Simulation summary

r²SCAN+rVV10 run on Na6Hf2O7 [P-1], (001) surface (remark: about 1.0 eV more on a face of like energy) finished: electron affinity at the semilocal level = 0.28 eV, ionization energy (IE) calculated with a semilocal XC functional = 3.61 eV
r²SCAN+rVV10 run on beta-SnF2 [P212121], (101) surface finished: electron affinity at the semilocal level = 2.26 eV, ionization energy (IE) calculated with a semilocal XC functional = 5.88 eV
r²SCAN+rVV10 run on Ge₃TeS₂ [P3m1], (112̄0) surface (remark: a learned potential puts a cut that couldn't be used 0.12 J/m² lower) finished: electron affinity at the semilocal level = 4.09 eV, ionization energy (IE) calculated with a semilocal XC functional = 4.69 eV
r²SCAN+rVV10 run on ZnAl2SiN4 [I-42m], (110) surface finished: electron affinity at the semilocal level = 2.64 eV, ionization energy (IE) calculated with a semilocal XC functional = 6.43 eV
r²SCAN+rVV10 run on barium holmium oxide (Ba₃Ho₄O₉) [R32], (022̄7) surface (remark: 4f levels left out) finished: electron affinity at the semilocal level = 0.58 eV, ionization energy (IE) calculated with a semilocal XC functional = 4.33 eV
r²SCAN+rVV10 run on lithium zinc germanate [Pc], (010) surface finished: electron affinity at the semilocal level = 3.01 eV, ionization energy (IE) calculated with a semilocal XC functional = 6.79 eV
r²SCAN+rVV10 run on BiAsSe3 [R3m], (0001) surface finished: electron affinity at the semilocal level = 5.08 eV, ionization energy (IE) calculated with a semilocal XC functional = 5.49 eV
r2SCAN run on magnesium beryllium selenide (MgBe₂Se₃) [Cc], (331̄) surface finished: electron affinity at the semilocal level = 3.09 eV, ionization energy (IE) calculated with a semilocal XC functional = 6.24 eV
r²SCAN+rVV10 run on cubic BZO, (100) surface (remark: from the mean of two faces 1.6 eV apart) finished: electron affinity at the semilocal level = 1.13 eV, ionization energy (IE) calculated with a semilocal XC functional = 4.86 eV
r²SCAN+rVV10 run on bismuth gallium sulfide (BiGa₂S₄) [P4/nnc], (100) surface finished: electron affinity at the semilocal level = 3.93 eV, ionization energy (IE) calculated with a semilocal XC functional = 6.77 eV
r²SCAN+rVV10 run on bismuth indium sulfide (BiInS) [Pnma], (001) surface finished: electron affinity at the semilocal level = 4.52 eV, ionization energy (IE) calculated with a semilocal XC functional = 5.36 eV
r²SCAN+rVV10 run on BeP2 [C2/c], (11-1) surface (remark: about 0.5 eV less on a face of like energy) finished: electron affinity at the semilocal level = 4.08 eV, ionization energy (IE) calculated with a semilocal XC functional = 5.11 eV
r²SCAN+rVV10 run on Ag₂CdGeSe₃S [Cm], (001) surface finished: electron affinity at the semilocal level = 4.62 eV, ionization energy (IE) calculated with a semilocal XC functional = 5.13 eV
r2SCAN run on Sr3CaN2I2 [Cm], (31-1) surface finished: electron affinity at the semilocal level = 1.49 eV, ionization energy (IE) calculated with a semilocal XC functional = 3.89 eV
r²SCAN+rVV10 run on sodium magnesium arsenide (NaMgAs) [P4/nmm], (001) surface finished: electron affinity at the semilocal level = 1.35 eV, ionization energy (IE) calculated with a semilocal XC functional = 3.09 eV
r²SCAN+rVV10 run on alpha-manganese molybdate, (110) surface finished: electron affinity at the semilocal level = 3.42 eV, ionization energy (IE) calculated with a semilocal XC functional = 5.22 eV
r2SCAN run on CaSnSiO₅ [C2/c], (100) surface finished: electron affinity at the semilocal level = 2.92 eV, ionization energy (IE) calculated with a semilocal XC functional = 7.17 eV
r²SCAN+rVV10 run on Cu2InGaTe4 [I-4], (110) surface finished: electron affinity at the semilocal level = 3.96 eV, ionization energy (IE) calculated with a semilocal XC functional = 4.79 eV
r²SCAN+rVV10 run on Ga4SnSb2Se [I-42m], (100) surface (remark: about 0.4 eV more on a face of like energy) finished: electron affinity at the semilocal level = 4.04 eV, ionization energy (IE) calculated with a semilocal XC functional = 4.38 eV
r²SCAN+U+rVV10 run on rubidium gadolinium tungsten oxide (RbGdW₂O₈) [C2/c], (110) surface finished: electron affinity at the semilocal level = 3.52 eV, ionization energy (IE) calculated with a semilocal XC functional = 7.66 eV
r²SCAN+rVV10 run on Zn3TeS2 [Cmc21], (100) surface finished: electron affinity at the semilocal level = 3.53 eV, ionization energy (IE) calculated with a semilocal XC functional = 5.93 eV
r²SCAN+rVV10 run on PtSiSb [Pbca], (001) surface finished: electron affinity at the semilocal level = 4.86 eV, ionization energy (IE) calculated with a semilocal XC functional = 5.06 eV
r²SCAN+rVV10 run on SmScO3 [Pnma], (100) surface (remark: 4f levels left out) finished: electron affinity at the semilocal level = 1.48 eV, ionization energy (IE) calculated with a semilocal XC functional = 6.48 eV
r²SCAN+rVV10 run on zinc-blende aluminium phosphide, (110) surface finished: electron affinity at the semilocal level = 4.13 eV, ionization energy (IE) calculated with a semilocal XC functional = 5.94 eV
r²SCAN+rVV10 run on wurtzite-derived β-copper gallium oxide, (100) surface finished: electron affinity at the semilocal level = 4.59 eV, ionization energy (IE) calculated with a semilocal XC functional = 5.03 eV
r²SCAN+rVV10 run on rubidium aluminate [Fd3̄m], (111) surface finished: electron affinity at the semilocal level = 0.57 eV, ionization energy (IE) calculated with a semilocal XC functional = 4.81 eV
r²SCAN+rVV10 run on Hg2CdSe2S [Cmc21], (100) surface finished: electron affinity at the semilocal level = 5.53 eV, ionization energy (IE) calculated with a semilocal XC functional = 5.65 eV
r²SCAN+rVV10 run on pyrochlore scandium pyrogermanate, (110) surface finished: electron affinity at the semilocal level = 2.94 eV, ionization energy (IE) calculated with a semilocal XC functional = 7.21 eV
r²SCAN+rVV10 run on In2O3 [Pbcn], (100) surface (remark: about 1.4 eV more on a face of like energy) finished: electron affinity at the semilocal level = 4.79 eV, ionization energy (IE) calculated with a semilocal XC functional = 6.38 eV [experiment: In2O3 (Ia-3): electron affinity = 4.5 eV, ionisation energy = 8.15 eV]
r2SCAN run on tetragonal zircon bismuth orthovanadate [I4₁/amd], (100) surface finished: electron affinity at the semilocal level = 4.69 eV, ionization energy (IE) calculated with a semilocal XC functional = 7.67 eV
r²SCAN+rVV10 run on zinc(II) selenide [P6₃mc], (112̄0) surface finished: electron affinity at the semilocal level = 4.06 eV, ionization energy (IE) calculated with a semilocal XC functional = 5.95 eV [experiment: ZnSe (F-43m): electron affinity = 4.09 eV (approximate value), ionisation energy = 6.82 eV (vacuum-cleaved surface)]
r²SCAN+rVV10 run on Cs2SbF5 [Cmcm], (010) surface finished: electron affinity at the semilocal level = -0.14 eV, ionization energy (IE) calculated with a semilocal XC functional = 5.29 eV